Simulation summary

Calculations on a free-standing 0.76 nm thick (10-10) film of NTa (P-6m2) (6 atomic layers, unlike faces with the top one Ta-terminated, 300 K, current along [1-210]) with r²SCAN (remark: not checked against measurements) yield a ballistic-limit G/W of 6.23 G₀/nm, a ballistic conductance per unit cross-sectional area of 0.632 ×10¹⁵ S/m², a (G<sub>bal</sub>/A)/(G<sub>bal</sub>/A)_bulk of 17.7 and a fraction of bulk conductivity at the same constant scattering time of 19.5.
With TASK on r2SCAN geometries, we obtain for In<sub>2</sub>O<sub>3</sub>:W (Ia-3, 6.25% of In sites, [W] = 1.9×10²¹ cm⁻³) (periodic array of neutral dopants, site beside 6 O, at the undoped r2SCAN lattice, site symmetry 2, no spin-orbit coupling) (remark: the same calculation in HSE06 missed its lab check; another form is close in energy, and other methods may prefer it) a band-filling shift of the absorption edge for as many electrons in the rigid bands of the dopant-free host of 1.623 eV, a Drude effective mass of the dopant-free host with as many conduction electrons, modelled with rigid bands of 0.461 m₀ and an unscreened ħω_p (undoped host, rigid bands, same electron concentration) of 2.39 eV.
Calculations on the reaction [TaF<sub>4</sub>(OH)<sub>2</sub>]⁻ + HF ⇌ [TaF<sub>5</sub>(OH)]⁻ + H<sub>2</sub>O in aqueous solution with r2SCAN-D4/SMD//B3LYP-D4 with 12 explicit outer waters (remark: not checked against measurements, and ωB97M-V/SMD's mean absolute error on binding constants is 1.8 log units) yield a common logarithm of the reaction equilibrium constant at 25 °C of 2.7.
Calculations on an O atom (bonded to C) of intact adsorbed CO on pristine AlN(10-10) (coverage 1.08 per nm²) with HSE06 ΔSCF on r2SCAN+rVV10 geometries (remark: not checked against measurements; less sure, as electrons probably drifted into a level that the hole pulls down) yield an O 1s binding energy minus that of O bonded to C in gaseous CO of -3.08 eV.
With r²SCAN, we obtain for Al at the symmetric Σ17 [001] tilt grain boundary with (530) boundary plane in bcc Mo (one solute atom per 0.87 nm²) (remark: only its sign was checked against measurements) a Rice-Wang strengthening energy per solute atom (positive = strengthening, negative = embrittling), solute in its most stable site on either fracture surface of -1.05 eV and an areal change in separation energy caused by the solute, for the most favorable site on either fracture surface of -0.19 J m⁻².
With HSE06 ΔSCF on r2SCAN geometries, we obtain for Pb<sub>Si</sub> in low quartz (O<sub>2</sub>Si) (charge 0, atom: Si with 4 O at 1.60 to 1.62 Å, 3.3 Å from the defect) (remark: such values missed their lab check; the frozen core may make Si's shifts 10 to 20% too large) a Si 2p binding energy shift with respect to the pristine bulk of -0.33 eV.
Calculations on V_O + H near the interface of a-Al<sub>2</sub>O<sub>3</sub> on bixbyite In<sub>2</sub>O<sub>3</sub>(001) (5.2 Å into the amorphous Al2O3 from interface 1) with HSE06 (remark: one site in one model; a nearby site is lower; a lower state of another sort isn't counted; a lower structure may be missing; the passivant doesn't stay bonded at the defect; binding against interstitial H probably comes from the glass's unlike sites, not an attraction; includes a wider rearrangement of the stack; not checked against measurements) yield a binding energy (positive if bound) relative to interstitial H 4.9 Å into the amorphous Al2O3 (Fermi level at mid-gap of bixbyite In2O3) of 3.27 eV.
With HSE06 on r2SCAN geometries, we obtain for a Zn atom (neighbours O at 1.92, 2.09 and 2.13 Å; H at 1.54 Å; nearest metal Zn at 3.04 Å; 1.54 Å from the defect) at an O vacancy holding one H (charge -1; as H on metal; the missing O was bonded to 1 In, 2 Ga and 1 Zn; nearest metals Ga at 1.3 Å, In at 1.7 Å, Zn at 2.7 Å, Ga at 3.1 Å and Zn at 3.3 Å) in amorphous In-Ga-Zn oxide (In:Ga:Zn = 2:1:3) (remark: such values missed their lab check; a learned potential made the glass; metals trap two of the electrons, and in HSE06 such forms are almost never as stable as charge +1) a C_Q(⁶⁷Zn) of -39.6 MHz and a η<sub>Q</sub> of 0.30.
With RPBE//rev-vdW-DF2, we obtain for the reaction Rh(MeCp)* + O* → Rh(cyclo[C(CH2)CHCHCHCH])* + OH* on Rh(111) (remark: the barrier may be too low, as DFT didn't follow the whole path) an activation energy relative to the separately adsorbed reactants of 1.18 eV.
Calculations on the gas-phase dissociative ionization e⁻ + CHBrI → CBrI⁺ + H + 2 e⁻ with r2SCAN-D4//ωB97X-D3(BJ) (remark: not checked against measurements) yield a minimum energy thermochemically required for the reaction at 0 K of 12.09 eV.
Calculations on an adlayer of atomic P on Al-terminated θ-CuAl2(001) (1.46 nm² cell) with r2SCAN+rVV10//rev-vdW-DF2 (remark: not checked against measurements) yield an E<sub>f</sub> per adsorbate at 0.7 nm⁻² (average, referenced to PH<sub>3</sub>(g) and H<sub>2</sub>(g)) of -1.51 eV.
With r2SCAN+rVV10, we obtain for (Al, Ta) co-doped rutile TiO<sub>2</sub> with 1 Al and 1 Ta on Ti sites in 8 formula units (lowest arrangement found, (110) film at +2% biaxial strain, space group P1, the ideal rutile cell's axes a ≤ b) (remark: not checked against measurements; for one orientation of the dopants; the cell is polar, so this may be a frozen ferroelectric's response; undoped rutile TiO2 comes out much too soft; includes local shifts around the defects) an ionic polarisation using formal charges of 10.7 μC/cm².
Calculations on an O atom (bonded to 3 In and 1 Zn; 3.31 Å from the defect) at an O vacancy holding one H (charge +1; as H on metal; the missing O was bonded to 4 In; nearest metals In at 2.1 Å, In at 2.2 Å, In at 2.8 Å, Zn at 3.2 Å and In at 3.2 Å) in amorphous In-Zn-O with In:Zn = 1:1 with r²SCAN (remark: not checked against measurements; a learned potential made the glass; includes a lasting rearrangement of the glass; without the cell's charged background, about 0.2 eV higher per unit of positive charge; with the core hole its sign may differ) yield an initial-state oxygen 1s core-electron binding energy minus its mean value in the film without defects of 0.21 eV and an initial-state O 1s core-level shift (CLS) from the same atom's binding energy in the pristine structure of -0.04 eV.
Calculations on the elementary step MoOBr* → MoBr* + O* on Si-terminated MoSi<sub>2</sub>(112) (tetragonal phase) at an initial O* coverage of 12.1 nm⁻² (1.24 nm² cell) with rev-vdW-DF2 (remark: this method missed its lab check on clean surfaces' barriers; the layer has a lower arrangement that the search missed; the barrier may be too high, as the path starts above the reactants' lowest state; the surface itself rearranges; the layer rearranges into a higher form than its reference, and a lower one may exist; may include a further rebuilding of the surface) yield a coverage-induced shift of the transition-state energy from its clean-surface value, both relative to the gas phase of 3.13 eV.
With r2SCAN+rVV10 with PBEsol's Born charges and ε∞, we obtain for La/W co-substituted anatase TiO<sub>2</sub> with 2 La and 1 W on the Ti sublattice per 8 f.u. (lowest arrangement found, stress-free, space group P1, the ideal anatase cell's axes a ≤ b, single domain at 0 K and fixed strain) (remark: this method missed its lab check; the anatase cell is probably only metastable; the anatase cell is partly reconstructed) a large-signal permittivity along a over ±1 MV/cm of 42.3, an induced polarization along the a axis at 1 MV/cm for the stiffer field polarity of 3.06 μC/cm², an a-axis stored energy density U at 1 MV/cm for the stiffer polarity of 1.45 J/cm³, a field-induced polarization along a at 1 MV/cm (softer sense) of 4.26 μC/cm² and a W<sub>st</sub> (1 MV/cm, E ∥ a, softer sense) of 2.19 J/cm³.
Calculations on the gas-phase reaction [InCl2Br]2 → 2 InCl2Br with CCSD(T)//PBE0-D3(BJ) yield a dissociation enthalpy ΔH at 298 K of 124.3 kJ mol⁻¹.
Calculations on an O atom (bonded to 1 In, 1 Ga and 2 Zn; 3.00 Å from the defect) at an O vacancy (charge 0; the missing O was bonded to 1 Ga and 2 Zn; nearest metals Ga at 1.6 Å, Zn at 1.6 Å, Zn at 2.8 Å, Zn at 3.0 Å and Zn at 3.3 Å) in amorphous multicomponent oxide with In, Ga and Zn cations in a mole ratio of 2:1:1 with r²SCAN (remark: not checked against measurements; a learned potential made the glass; with the core hole its sign may differ) yield an initial-state oxygen 1s core-electron binding energy minus its mean value in the film without defects of 0.20 eV and an initial-state O 1s core-level shift (CLS) from the same atom's binding energy in the pristine structure of -0.14 eV.
Calculations on an extra Sr atom in organosilicate glass (SiCOH), CH<sub>2</sub> bridge fraction 25% (charge +2, mean over cells' lowest sites) with r²SCAN (remark: this method missed its lab check; the glass is a bond-switching model) yield a nearest-neighbor distance of Sr of 2.53 Å.
Calculations on the initial uptake of MoO2Cl2 after the inhibitor butanal (100 Pa; a layer with a one-molecule gap in each cell wherever it stays) on bare Mo(110) as against amorphous TiO<sub>2</sub> with 4.1 × 10¹⁴ OH/cm² (precursor at 10 Pa) with transition-state theory on rev-vdW-DF2//r2SCAN+rVV10 (no better than guessing on published processes) (remark: this method missed its lab check on sticking probabilities; first steps on ideal surfaces, not a film's selectivity; one patch of a glass that a learned potential made; this approach missed its lab check on selectivity; uptake on Mo(110) is rough; uptake on TiO2 is rough) yield a log10 of the uptake rate ratio of Mo(110) to TiO<sub>2</sub> at 250 °C of 0.0 and a log10 of the uptake rate ratio of Mo(110) to TiO<sub>2</sub> at 400 °C of 0.4.
With harmonic transition-state theory on optB88-vdW//rev-vdW-DF2, we obtain for the reaction cyclo[CH(Si)CHCHCHCH]* → (Cp)* + Si* on Si-terminated TaSi2(10-12) (remark: the same calculation in rev-vdW-DF2 missed its lab check on barriers) a log10 of the forward rate constant in s⁻¹ at 200 °C of 3.9, a log10 of the forward rate constant in s⁻¹ at 300 °C of 5.7, a log10 of the forward rate constant in s⁻¹ at 400 °C of 7.0 and a log10 of the reverse rate constant in s⁻¹ at 300 °C, per site at unit coverages of 6.9.
With r2SCAN+rVV10, we obtain for the reaction O-H* + MoO2Cl2 → O-MoO2Cl* + HCl at a full inhibitor layer of (dimethylamino)trimethylsilane (bound by SiMe3(NMe2) + H* → SiC3H9* + C2H7N; 3.0 per nm²), less one molecule per cell, on hydroxylated m-ZrO<sub>2</sub>(-111) with 4.5 bridging OH/nm² (1.33 nm² cell) (remark: not checked against measurements) a ΔE<sub>r</sub> for non-interacting reactants going to non-interacting products of -1.37 eV.
Calculations on (dimethylamino)dimethyl(3,3,3-trifluoropropyl)silane adsorbed on a-Si<sub>3</sub>N<sub>4</sub> slab terminated by NH<sub>2</sub> (4.3 nm⁻²) and NH (4.3 nm⁻²) (1.16 nm² cell, gas at 10 Pa) with transition-state theory on rev-vdW-DF2//r2SCAN+rVV10 (remark: not checked against measurements; one patch of a glass that a learned potential made; the slab has a lower form) yield a log10(θ) at adsorption-desorption equilibrium for the intact molecule, 250 °C, reactions ignored of -8.3.
Calculations on O at a (10-12)[1-210] STGB in hcp Ru (1.46 solute atoms per nm²) with RPBE (remark: the same calculation in r2SCAN missed its lab check) yield a minimum segregation energy over all sites, relative to the most stable bulk Ru site (negative if bound) of -1.19 eV.
Calculations on the gas-phase reaction GeH3(OEt) → GeH3(OH) + C2H4 with transition-state theory on PBE0-D3(BJ) (remark: not checked against measurements) yield a log10[k∞(200 °C)/s⁻¹] of -14.9, a log10[k∞(300 °C)/s⁻¹] of -9.9 and a log10[k∞(400 °C)/s⁻¹] of -6.3.
With r2SCAN + spin-orbit coupling, we obtain for Cu<sub>4</sub>La<sub>3</sub>O<sub>2</sub>P<sub>4</sub> (I4/mmm) (r2SCAN structure) a ρλ along the a axis at constant λ of 24.3 ×10⁻¹⁶ Ω m², a product of bulk resistivity and electron mean free path for current along c, with constant mean free path of 138 ×10⁻¹⁶ Ω m² and a ρλ (constant λ, from direction-averaged σ) of 33.5 ×10⁻¹⁶ Ω m².
Calculations on a single Fe atom on free-standing graphene with a double vacancy in its 555-777 reconstruction with rev-vdW-DF2 on r2SCAN+rVV10 geometries (remark: not checked against measurements; assumes that the spin changes freely) yield a penetration barrier through the sheet from the landing site of 1.70 eV.
With HSE06, we obtain for the V<sub>O</sub>–V<sub>O</sub> center in zircon-type O<sub>4</sub>SiZr (in its lowest form at each charge) (remark: the supercell may bias an open shell's anisotropy; not checked against measurements) a lowest eigenvalue of the elastic dipole tensor in charge state +1, with the Fermi level at the VBM (positive for lattice expansion) of -9.3 eV, a second-largest principal value of the elastic dipole tensor P<sub>ij</sub> at q = +1 with the Fermi level at the valence band edge (positive sign for expansion) of -5.2 eV and a most positive principal value of the elastic dipole tensor for charge state +1, Fermi level pinned at the VBM (positive for an expansive defect) of 0.6 eV.
Calculations on randomly placed interstitial C atoms in Ir (Fm-3m) (12.0 per 100 lattice sites, atoms at rest, averaged over directions) with r2SCAN + Kubo-Greenwood on PBEsol geometries (remark: not checked against measurements; spin-orbit coupling, which is left out, would probably raise it) yield a residual (zero-temperature) resistivity of 24.6 μΩ·cm and a residual resistivity per unit defect concentration of 2.0 μΩ cm per % of sites.
Calculations on a 4-layer stack of InSe in AbbA BccB CaaC BccB stacking (sites lettered from the bottom, anions in capitals) with LDA (remark: not checked against measurements) yield a mean electrostatic potential at the atomic positions in layer 2 referenced to that in layer 1 (bottom layer counted first) of 6.0 mV, a mean electrostatic potential at the atomic positions in layer 3 referenced to that in layer 2 (bottom layer counted first) of -15.1 mV and a mean electrostatic potential at the atomic positions in layer 4 referenced to that in layer 3 (bottom layer counted first) of -2.1 mV.
With r²SCAN, we obtain for InP (F-43m) (in tension along [100], other stresses relaxed) a true stress σ at a tensile strain of 30% of 19.9 GPa, a true stress σ at a tensile strain of 32.5% of 20.4 GPa, a true stress σ at a tensile strain of 35% of 20.6 GPa, a true stress σ at a tensile strain of 37.5% of 20.2 GPa and a true stress σ at a tensile strain of 40% of 19.3 GPa.
Calculations on gaseous Rh(CO)(CNMe) (name: carbonyl(methyl isocyanide)rhodium) with ωB97M-V//ωB97X-D3(BJ) yield an anion energy change on optimisation from the neutral molecule's geometry of -0.60 eV.
Calculations on Mn<sub>Ga</sub> in GaN (charge +2, spin 1, about C3v symmetry, nucleus: Ga with 4 N at 1.94 to 1.95 Å, 5.51 Å from the atom with the most spin, mean of 3 alike) with r2SCAN on HSE06 geometries (remark: the isotropic part lacks core polarization; in a test radical the isotropic part was over 25% off the all-electron value) yield an isotropic hyperfine parameter a(⁶⁹Ga) of 1.03 MHz and a ⁶⁹Ga anisotropic hyperfine parameter b (A∥ = a + 2b) of 0.10 MHz.